Relaxed structures from a DFT study of interstitial O near the interface of Al2O3 on GaN(0001)

They can include metastable forms and reference structures, such as a clean host or a free molecule. Learned potentials proposed many of the starting structures, and made any amorphous part.

A periodic cell (Al104Ga150H8N150O159, charge +2, net moment 2 μB), relaxed in HSE06:
571
Lattice="11.037 11.47 0 -11.92 11.47 0 -0.3313 -0.3754 23.6772" pbc="T T T"
N -3.623 5.501 0.048
N 0.796 10.09 0.044
N -4.053 16.969 0.034
N 0.352 21.558 0.042
N 2.533 4.007 0.081
N -0.537 4.788 0.114
N 4.761 6.289 0.127
N 6.965 8.564 0.147
N -3.172 13.923 0.106
N 8.297 13.931 0.12
N 2.085 15.477 0.067
N -0.963 16.254 0.119
N 0.323 1.687 0.183
N 1.685 7.075 0.246
N -4.516 8.557 0.155
N -7.575 9.364 0.187
N 3.906 9.368 0.186
N -5.38 11.641 0.236
N 6.097 11.646 0.237
N -0.1 13.157 0.191
N 4.303 17.738 0.176
N -1.433 7.836 0.297
N -2.321 10.892 0.28
N 9.153 10.894 0.282
N 1.24 18.534 0.255
N -1.876 19.304 0.293
Ga -9.769 13.64 0.642
Ga 1.205 5.264 0.747
Ga -8.934 10.622 0.738
Ga 2.547 10.632 0.739
Ga -6.76 12.95 0.656
Ga 4.717 12.957 0.67
Ga 1.72 13.67 0.693
Ga -4.547 15.207 0.653
Ga 6.907 15.211 0.671
Ga 3.865 15.94 0.746
Ga -7.554 15.955 0.655
Ga -5.352 18.229 0.748
Ga -1.01 3.012 0.766
Ga -1.913 6.01 0.795
Ga -4.929 6.755 0.77
Ga 3.488 7.577 0.8
Ga 0.339 8.366 0.834
Ga -5.813 9.827 0.823
Ga 5.669 9.833 0.82
Ga -0.512 11.342 0.794
Ga -3.618 12.201 0.844
Ga 7.856 12.203 0.849
Ga -1.437 14.479 0.761
Ga 0.786 16.712 0.792
Ga -2.336 17.474 0.793
Ga 3.035 19.044 0.817
Ga -0.101 19.826 0.831
Ga -0.958 22.802 0.793
Ga -2.796 9.089 0.879
Ga 8.687 9.088 0.876
N 2.105 2.191 2.639
N -7.526 15.984 2.608
N -0.979 2.976 2.732
N 1.219 5.266 2.722
N -4.955 6.793 2.732
N -8.94 10.631 2.714
N 2.541 10.62 2.709
N -0.526 11.374 2.739
N 10.953 11.378 2.741
N -6.741 12.918 2.664
N 4.742 12.913 2.665
N 1.675 13.673 2.669
N -1.407 14.443 2.714
N -4.498 15.201 2.66
N 6.95 15.201 2.679
N 3.863 15.963 2.712
N 0.79 16.735 2.738
N -2.298 17.488 2.747
N -5.369 18.268 2.715
N -1.872 6.018 2.756
N 3.436 7.555 2.755
N 0.355 8.325 2.78
N -2.758 9.093 2.807
N 8.729 9.096 2.801
N -5.834 9.86 2.763
N 5.646 9.855 2.762
N -3.634 12.163 2.775
N 7.844 12.164 2.78
N 2.991 19.038 2.756
N -0.087 19.805 2.769
Ga 2.615 3.991 3.01
Ga 4.791 6.289 3.319
Ga -8.491 12.411 3.336
Ga 2.99 12.408 3.337
Ga -6.245 14.684 3.294
Ga 5.191 14.687 3.328
Ga -4.065 16.973 3.344
Ga 0.344 1.695 3.35
Ga -0.553 4.75 3.372
Ga -3.655 5.501 3.351
Ga 1.674 7.041 3.381
Ga -1.429 7.808 3.384
Ga -4.527 8.572 3.4
Ga 6.965 8.578 3.392
Ga -7.612 9.358 3.365
Ga 3.869 9.359 3.364
Ga 0.795 10.118 3.393
Ga -2.301 10.886 3.392
Ga 9.174 10.885 3.39
Ga -5.412 11.657 3.362
Ga 6.061 11.657 3.363
Ga -0.081 13.169 3.351
Ga -3.175 13.952 3.357
Ga 8.271 13.955 3.37
Ga 2.106 15.447 3.356
Ga -0.971 16.22 3.378
Ga 4.313 17.745 3.351
Ga 1.229 18.514 3.389
Ga -1.859 19.275 3.383
Ga 0.352 21.582 3.4
N 2.993 4.105 4.951
N 0.28 1.646 5.323
N -3.679 5.518 5.31
N 4.816 6.345 5.291
N -1.429 7.808 5.345
N -4.521 8.59 5.346
N 6.974 8.607 5.338
N 3.856 9.344 5.323
N -7.614 9.352 5.321
N 0.78 10.112 5.342
N -2.298 10.88 5.343
N 9.157 10.869 5.342
N 6.064 11.648 5.316
N -5.412 11.656 5.317
N -8.517 12.416 5.318
N 2.98 12.4 5.301
N -0.085 13.159 5.312
N -3.145 13.925 5.316
N 8.276 13.935 5.334
N -6.188 14.672 5.274
N 5.189 14.69 5.293
N 2.095 15.449 5.317
N -0.972 16.216 5.335
N -4.057 16.989 5.306
N 4.3 17.759 5.308
N 1.217 18.51 5.34
N -1.858 19.279 5.338
N -0.639 4.759 5.356
N 1.649 7.037 5.367
N 0.336 21.574 5.351
N 2.069 3.878 5.772
Ga -4.983 6.804 5.948
Ga 4.736 12.916 5.946
Ga -4.435 15.197 5.948
Ga 3.864 15.968 5.924
Ga -7.295 16.05 5.947
Ga -5.333 18.303 5.948
Ga -1.01 2.944 5.99
Ga -1.962 6.051 5.966
Ga 3.442 7.564 5.953
Ga 0.318 8.362 5.984
Ga -2.75 9.102 5.973
Ga 8.744 9.086 5.976
Ga -5.849 9.872 5.958
Ga 5.629 9.87 5.954
Ga -8.932 10.595 5.978
Ga 2.542 10.631 5.971
Ga 10.898 11.331 6.002
Ga -0.537 11.395 5.987
Ga 7.826 12.142 5.963
Ga -3.632 12.151 5.957
Ga -6.734 12.92 5.954
Ga 1.666 13.669 5.971
Ga -1.388 14.43 5.975
Ga 6.94 15.205 5.953
Ga 0.785 16.727 5.985
Ga -2.292 17.493 5.962
Ga 2.98 19.031 5.951
Ga -0.099 19.78 5.989
Ga 0.958 5.434 6.074
Ga -9.943 13.399 6.121
N 4.302 4.513 7.842
N -4.071 3.74 7.905
N -1.885 6.027 7.923
N -4.951 6.819 7.894
N 6.537 6.809 7.893
N -8.06 7.572 7.9
N 3.412 7.553 7.903
N 0.332 8.304 7.941
N -2.722 9.091 7.924
N -5.856 9.884 7.904
N 5.625 9.873 7.904
N -8.955 10.622 7.928
N 2.525 10.619 7.921
N -0.525 11.373 7.943
N -3.633 12.142 7.91
N 7.843 12.131 7.919
N -6.762 12.923 7.9
N 4.728 12.916 7.894
N 1.652 13.666 7.933
N -1.403 14.421 7.935
N -4.507 15.21 7.897
N 3.867 15.98 7.869
N -2.314 17.487 7.913
N -0.1 19.778 7.943
N -3.163 20.552 7.926
N -0.091 -0.106 7.96
N 2.063 2.147 8.024
N -0.957 2.951 7.955
O 1.155 5.299 8.027
N 0.772 16.727 7.956
Ga -2.77 2.438 8.549
Ga 2.616 3.907 8.546
Ga -6.723 6.297 8.493
Ga 4.775 6.309 8.508
Ga -4.512 8.62 8.52
Ga 6.973 8.616 8.525
Ga -7.619 9.353 8.544
Ga 3.864 9.372 8.544
Ga -3.177 13.92 8.544
Ga -6.268 14.688 8.517
Ga 5.179 14.7 8.507
Ga 2.125 15.447 8.54
Ga -3.674 5.532 8.569
Ga 1.688 7.165 8.644
Ga -1.436 7.799 8.603
Ga -10.698 10.07 8.628
Ga 0.779 10.101 8.618
Ga -2.292 10.883 8.58
Ga 9.176 10.863 8.594
Ga -5.408 11.669 8.555
Ga 6.056 11.668 8.563
Ga -8.482 12.359 8.636
Ga 2.976 12.4 8.581
Ga -0.097 13.141 8.626
Ga -1.015 16.216 8.581
Ga -4.071 16.997 8.564
Ga 1.23 18.52 8.579
Ga -1.858 19.251 8.59
Ga 0.301 1.634 8.702
Ga -0.719 4.716 8.661
N -6.7 6.319 10.414
N 4.776 6.315 10.417
N -4.496 8.672 10.449
N -6.298 14.726 10.43
N 5.183 14.721 10.431
N -2.744 2.454 10.479
N 2.584 3.981 10.475
N -3.673 5.535 10.526
N -1.416 7.752 10.548
N 6.978 8.665 10.452
N -7.631 9.378 10.48
N 3.844 9.367 10.478
N -2.264 10.887 10.524
N 9.207 10.88 10.537
N -5.435 11.723 10.497
N 6.031 11.717 10.511
N 2.951 12.389 10.532
N -3.182 13.928 10.476
N 2.157 15.445 10.498
N -4.11 17.001 10.521
N -1.857 19.219 10.539
N -0.616 4.74 10.579
N 1.69 7.028 10.569
N -10.683 10.013 10.588
N 0.795 10.014 10.576
N -8.523 12.389 10.57
N -0.104 13.104 10.616
N -1.048 16.214 10.552
N 1.255 18.496 10.56
N 0.327 1.626 10.67
Ga 1.213 5.216 11.02
Ga 0.78 16.682 11.008
Ga -4.098 3.717 11.054
Ga 4.376 4.555 11.082
Ga -4.978 6.878 11.082
Ga 6.515 6.868 11.08
Ga -7.991 7.588 11.086
Ga 3.497 7.588 11.106
Ga -2.716 9.118 11.104
Ga 8.766 9.099 11.104
Ga -5.854 9.928 11.066
Ga 5.623 9.92 11.076
Ga -1.446 14.401 11.148
Ga -4.529 15.189 11.058
Ga 3.93 16.026 11.075
Ga 2.114 2.204 11.225
Ga -1.025 2.913 11.19
Ga -8.948 10.597 11.234
Ga 2.533 10.612 11.211
Ga -3.641 12.146 11.172
Ga 7.826 12.137 11.179
Ga -6.766 12.985 11.181
Ga 4.688 12.994 11.177
Ga 1.675 13.681 11.186
Ga -1.968 6.035 11.302
Ga 0.321 8.248 11.279
Ga -12.002 11.245 11.329
Ga -0.515 11.276 11.3
Ga -2.386 17.488 11.283
Ga -0.109 19.694 11.261
H -3.606 12.102 12.711
H 7.865 12.107 12.717
O 1.094 5.046 12.839
O -4.882 7.41 12.838
O 6.582 7.383 12.839
O 0.654 16.489 12.836
O -7.575 7.53 12.881
O 3.877 7.494 12.896
O -2.391 8.971 12.926
O -6.151 10.024 12.876
O 5.308 9.986 12.883
O -7.121 13.399 12.944
O 4.309 13.443 12.945
O -4.61 14.835 12.875
O 6.871 14.839 12.87
O -7.171 16.236 12.919
O 4.339 16.261 12.915
O -2.849 20.42 12.926
O 1.842 2.494 13.049
O 1.398 13.907 13.017
O -1.095 3.016 13.1
O -2.446 6.144 13.146
O -0.244 10.718 13.092
O -8.931 10.823 13.109
O 2.551 10.823 13.086
O -1.52 14.475 13.082
O -2.885 17.6 13.138
O -0.691 22.157 13.113
O 0.231 7.857 13.167
O -0.22 19.302 13.156
Al -3.328 7.689 13.678
Al -3.781 19.135 13.678
Al 0.499 3.609 13.809
Al -6.172 8.415 13.812
Al 5.293 8.379 13.82
Al -6.324 14.768 13.756
Al 5.166 14.787 13.751
Al 0.091 15.041 13.786
Al -2.779 2.906 13.915
Al 4.026 6.06 13.931
Al -3.194 14.382 13.888
Al 3.618 17.564 13.904
Al 0.409 17.84 13.94
Al 0.838 6.388 13.957
Al -7.318 10.923 13.951
Al 4.144 10.884 13.963
Al -0.904 9.223 14.085
Al -1.355 20.649 14.088
Al -10.35 11.089 14.34
Al 1.132 11.145 14.31
Al 2.452 13.85 14.467
Al -9.093 13.864 14.547
O 2.015 17.662 14.733
O -0.285 5.231 14.828
O 2.427 6.196 14.772
O -3.261 12.811 14.753
O 8.227 12.793 14.751
O -0.71 16.712 14.846
Al -2.143 5.748 14.932
O -4.496 8.639 14.855
O 6.957 8.622 14.854
Al -2.565 17.211 14.922
O -7.203 9.449 14.978
O 4.245 9.412 14.987
O 5.105 11.94 14.996
O -6.378 11.96 15.017
O 3.71 15.047 14.996
O -7.809 15.061 15.004
O -6.388 6.887 15.063
O 5.087 6.854 15.06
O -1.828 7.635 15.107
O -2.295 19.098 15.105
O 0.433 0.751 15.202
O -2.499 4.031 15.194
O 0.708 9.629 15.23
O 9.437 10.24 15.216
O -2.021 10.275 15.225
O -8.861 12.206 15.217
O 2.634 12.195 15.188
O -0.004 12.257 15.197
O 6.249 14.442 15.208
O -5.27 14.459 15.23
O -2.956 15.505 15.176
O 0.253 21.031 15.238
O 0.97 14.599 15.319
O 1.339 3.131 15.367
Al -1.758 12.006 15.379
Al 9.712 11.96 15.378
Al 6.594 12.634 15.584
Al -4.887 12.654 15.594
O -3.951 5.952 15.665
O -4.384 17.429 15.677
Al 7.954 9.643 15.936
Al -3.497 9.653 15.943
Al -4.964 7.341 16.128
Al 6.494 7.327 16.134
Al -4.017 4.226 16.296
Al -4.46 15.708 16.287
Al 2.417 6.49 16.523
Al -7.406 12.318 16.506
Al 4.072 12.313 16.493
Al 2.035 17.989 16.47
Al 0.624 1.96 16.65
Al -0.164 5.055 16.635
O -4.216 11.101 16.553
O 7.259 11.098 16.555
Al 0.219 13.504 16.631
Al -0.551 16.632 16.647
Al -7.376 9.184 16.667
Al 4.061 9.157 16.677
Al -7.572 15.429 16.736
Al 3.888 15.425 16.724
O -1.149 1.448 16.84
O -8.826 8.221 16.837
O -1.574 13.019 16.808
O 0.324 18.136 16.794
O 0.743 6.483 16.901
O 2.573 8.218 16.851
Al 0.975 9.114 16.89
Al 0.512 20.405 16.875
O -1.748 5.825 16.956
Al -1.853 7.61 17.035
O -2.163 17.314 16.968
Al -2.341 19.09 17.035
O -3.495 8.288 17.082
O 7.941 8.287 17.088
O -5.759 12.918 17.209
O 5.713 12.911 17.191
O -8.104 13.835 17.284
O 3.373 13.83 17.285
O 3.232 5.214 17.426
O 5.31 8.044 17.356
O -6.125 8.075 17.359
O -0.706 8.904 17.439
O -6 15.997 17.377
O 5.47 15.983 17.36
O 2.762 16.683 17.397
O -1.191 20.369 17.442
O -0.011 3.552 17.52
O -7.481 10.768 17.475
O 3.978 10.759 17.459
O -0.316 15.123 17.495
O -2.974 3.824 17.778
O -3.412 15.311 17.768
Al -1.917 2.462 18.028
Al -2.405 13.927 18.029
Al -4.78 11.825 18.073
Al 6.706 11.842 18.072
O -10.398 12.863 18.131
O 1.065 12.898 18.137
O -9.949 9.802 18.454
O 1.55 9.869 18.473
Al -2.421 5.36 18.703
O -3.421 12.638 18.745
Al -2.855 16.836 18.706
O 8.054 12.657 18.754
O -1.78 7.209 18.995
Al -8.649 13.777 18.962
Al 2.862 13.796 18.975
O -2.244 18.68 19.015
Al -6.406 7.685 19.067
Al 5.066 7.687 19.076
Al -1.192 9.329 19.113
Al -1.645 20.793 19.118
O 5.905 10.804 19.247
Al -10.383 11.414 19.183
Al 1.097 11.467 19.206
Al -6.032 16.109 19.205
Al 5.445 16.109 19.187
O -5.561 10.789 19.258
O -0.626 11.044 19.299
O -1.072 22.502 19.307
Al 0.302 3.469 19.392
O 2.125 3.675 19.365
Al 2.922 5.32 19.374
O -6.836 6.015 19.4
O 4.643 6.019 19.447
O -7.734 8.814 19.437
O 3.739 8.824 19.422
O -2.782 10.122 19.379
O 8.686 10.131 19.382
Al -7.377 10.648 19.368
Al 4.089 10.662 19.358
Al -0.117 14.953 19.361
O 1.715 15.155 19.385
Al 2.481 16.804 19.375
O 1.207 18.114 19.433
O -0.922 2.201 19.507
O -0.78 4.956 19.471
O 1.669 6.649 19.46
O -1.366 13.696 19.468
O -1.213 16.436 19.454
Al 1.936 8.456 19.648
O -8.53 12.058 19.602
O 2.948 12.078 19.602
O -3.953 5.208 19.705
Al -2.05 11.988 19.681
Al 9.418 11.977 19.684
O -7.126 14.745 19.668
O 4.375 14.743 19.673
O -4.386 16.673 19.708
Al 1.492 19.914 19.651
Al -0.2 6.671 19.814
Al -0.66 18.143 19.834
O 6.496 8.109 19.938
Al -4.355 9.684 19.874
Al 7.11 9.701 19.87
O -4.985 8.099 19.951
O 0.109 8.509 20.077
O -0.345 19.971 20.095
O -10.337 11.167 21.128
O 1.136 11.195 21.14
O 0.53 3.623 21.321
O 3.039 5.137 21.301
O -7.497 10.617 21.327
O 3.974 10.631 21.324
O -5.176 13.563 21.321
O 0.092 15.092 21.303
O 2.599 16.628 21.304
O -2.588 12.109 21.41
O 8.878 12.108 21.419
O 6.287 13.564 21.361
O -9.445 8.636 21.472
O 2.034 8.656 21.47
O -8.521 13.748 21.549
Al -6.674 14.404 21.528
O -6.113 16.239 21.522
O 5.357 16.248 21.541
O -2.528 3.861 21.587
Al -3.886 5.133 21.647
O -0.697 6.326 21.56
O -4.229 9.757 21.643
O 7.235 9.769 21.639
O 2.969 13.759 21.554
Al 4.796 14.417 21.554
O -2.958 15.328 21.584
Al -4.316 16.602 21.641
O -1.148 17.787 21.567
O -3.458 6.921 21.735
O 4.829 7.663 21.731
Al -8.758 11.915 21.654
Al 2.721 11.933 21.674
O -3.907 18.395 21.73
Al 2.235 3.64 21.845
O -6.649 7.641 21.752
O -1.441 9.266 21.753
Al 0.477 9.599 21.768
Al 1.794 15.12 21.843
O -1.897 20.735 21.758
Al 0.03 21.054 21.765
Al -0.884 4.526 21.895
Al 4.485 5.912 21.934
Al -4.848 8.07 21.892
Al 6.631 8.08 21.884
Al -3.571 13.607 21.895
Al 7.9 13.608 21.905
Al -1.312 15.986 21.909
Al -7.82 8.998 22.003
Al 3.659 9.015 22.003
Al 4.033 17.369 21.993
Al -1.85 7.531 22.144
Al -2.706 10.482 22.134
Al 8.761 10.482 22.137
Al -2.3 18.999 22.144
H -0.058 1.287 22.842
H -0.453 12.76 22.849
H 1.349 6.746 22.905
H -5.674 11.231 22.894
H 5.803 11.241 22.895
H 0.907 18.188 22.915
N -8.824 11.972 23.64
N -6.637 14.318 23.618
N 2.652 11.984 23.653
N 4.816 14.338 23.659
